## Zn (zinc) (P63/mmc)
r2SCAN results
DOS(EF): 0.19 per eV per atom

## Au8GaGe2 (P2/m)
r2SCAN results
Au–Ge nearest-neighbor distance: 2.53 Å
Au–Ga nearest-neighbor distance: 2.65 Å

## mitrofanovite Pt3Te4
r²SCAN+rVV10 results
interband imaginary permittivity ε″ at 0.5 eV: 32
interband imaginary permittivity ε″ at 0.75 eV: 48
interband imaginary permittivity ε″ at 1 eV: 41
interband imaginary permittivity ε″ at 1.25 eV: 49
interband imaginary permittivity ε″ at 1.5 eV: 35
interband imaginary permittivity ε″ at 2 eV: 27

## Eu2AsBr (R-3m)
r²SCAN+rVV10 results
cell volume per atom: 29.6 Å³ per atom

## CuAlCOCl4 (P-1)
r²SCAN+rVV10 results
electron effective mass m*: 18.00 m₀

## Li3Cr3SiO8 (R-3m)
HSE06 results
calculated E_gap: 4.98 eV

## ScCuAg2 (I-4m2)
r2SCAN results
calculated E_gap: 0.00 eV

## In2SnMoO8 (Cmmm)
r2SCAN results
electron occupation of the 5s subshell per indium atom: 0.5
occupied In 5s band centre relative to the VBM: -5.07 eV
electron occupation of the 5p subshell per indium atom: 0.7
occupied In 5p band centre relative to the VBM: -3.39 eV
electron occupation of the 5s subshell per tin atom: 0.6
occupied Sn 5s band centre relative to the VBM: -6.46 eV

## MnPd4Au7 (P-1)
HSE06 results
calculated E_gap: 0.00 eV

## Cu6Zn3As4S12 (P1)
r2SCAN results
energy separation between the two highest valence bands: 0.01 eV

## MgCdGeCl6 (P42nm)
r²SCAN+rVV10 results
occupied Cl 3p band centre relative to the VBM: -2.46 eV

## C16H13NO3S2 (P21)
r²SCAN+rVV10 results
electron occupation of the 2p subshell per carbon atom: 2.8
occupied C 2p band centre relative to the VBM: -4.73 eV
electron occupation of the 1s subshell per hydrogen atom: 0.7
occupied H 1s band centre relative to the VBM: -5.69 eV
electron occupation of the 2p subshell per oxygen atom: 4.7
occupied O 2p band centre relative to the VBM: -3.63 eV

## Ti3Si (P63/mmc)
r2SCAN results
cell volume per atom: 15.4 Å³ per atom

## C3H5N5O (P21/c)
r²SCAN+rVV10 results
modulus of elasticity in shear: 10.7 GPa
E: 27.9 GPa
transverse contraction ratio: 0.30
density ρ: 1.68 g/cc
bulk modulus B: 18.8 GPa
universal anisotropy index A^U: 5.7

## BaAg2F6 (C2/c)
r2SCAN results
hole effective mass at 14° from the normal to the ab plane: 9.5 m₀
hole effective mass at 14° from the a axis: 25 m₀

## Gd2TcGa6 (Fm-3m)
r2SCAN results
bare plasma frequency ωpl: 4.12 eV
√⟨v_F²⟩: 5.92 ×10⁵ m/s
electrical resistivity times electron MFP: 18.5 ×10⁻¹⁶ Ω m²
spin polarization P of the electric current: -14 %